r²SCAN+rVV10 gives the reaction [C4H9S]* + MoO2Cl2 → Cl* + [C4H9S]MoO2Cl at a full inhibitor layer of butanethiol (bound by BuSH → C4H9S* + ½ H2; 5.7 per nm²), less one molecule per cell, on (2×2)-O/Ru(0001) with 1/4 ML of O at hcp sites (lateral cell area: 1.76 nm²) (remark: not checked against measurements; the reference layer relaxed to a lower form; the top may be a constrained point on the way into the layer) a transition-state energy (relative to the separated reactants) of -0.14 eV. rev-vdW-DF2//r²SCAN+rVV10 predicts that the reaction N-H* + Ru(EtCp)2 → N-Ru(EtCp)* + EtCpH (Ru(EtCp)2 = bis(ethylcyclopentadienyl)ruthenium) on aminated monoclinic HfO$_{2}$(001) with 3.8 × 10¹⁴ cm⁻² bridging NH$_{2}$ and 3.8 × 10¹⁴ cm⁻² bridging OH (lateral cell area: 1.06 nm²) (remark: r2SCAN+rVV10 missed its lab check on barriers; the slab has a lower form) has a transition-state energy (relative to the separated reactants) of 1.74 eV. rev-vdW-DF2//r²SCAN+rVV10 gives the reaction WF6 → WF5* + F* on clean (110) facet of W (lateral cell area: 1.13 nm²) (remark: r2SCAN+rVV10 missed its lab check on barriers) a transition-state energy (relative to the separated reactants) of -1.57 eV. rev-vdW-DF2//r²SCAN+rVV10 predicts that the reaction AlHMe2 → AlHMe* + Me* (AlHMe2 = hydridodimethylaluminium) at a full inhibitor layer of butanethiol (bound by BuSH → C4H9S* + ½ H2; 6.1 per nm²) on clean (111) facet of Cu (lateral cell area: 1.48 nm²) (remark: not checked against measurements; from a constrained structure, not a true saddle; the inhibitors move aside, over an unknown barrier; the top may be a constrained point on the way into the layer) has a transition-state energy (relative to the separated reactants) of 1.66 eV and a shift of the transition-state energy by the inhibitor (inhibited less uninhibited surface, each at its best site) of 2.51 eV. rev-vdW-DF2//r²SCAN+rVV10 gives the reaction Ru(EtCp)(NC4H4) → C11H12NRu* + H* (by C-H scission, on the surface's metal atoms; Ru(EtCp)(NC4H4) = (ethylcyclopentadienyl)(pyrrolyl)ruthenium) at a full inhibitor layer of aniline (bound by aniline → C6H6N* + ½ H2; 4.5 per nm²), less one molecule per cell, on bare TiN(100) surface (lateral cell area: 1.78 nm²) (remark: not checked against measurements) a transition-state energy (relative to the separated reactants) of 0.63 eV, an activation barrier (from the adsorbed state) of 1.16 eV and a shift of the transition-state energy by the inhibitor (inhibited less uninhibited surface, each at its best site) of 0.91 eV. optB88-vdW//r²SCAN+rVV10 predicts that the reaction [C6H5O]* + HfCl4 → Cl* + [C6H5O]HfCl3 at a full inhibitor layer of phenol (bound by phenol + OH* → C6H5O* + H2O; 4.1 per nm²), less one molecule per cell, on a-SiO$_{2}$ (4.1 OH/nm²) (lateral cell area: 1.45 nm²) (remark: not checked against measurements; an unconfirmed saddle; one patch of a glass that a learned potential made; the slab has a lower form) has a transition-state energy (relative to the separated reactants) of 0.61 eV and an activation barrier (from the adsorbed state) of 1.36 eV.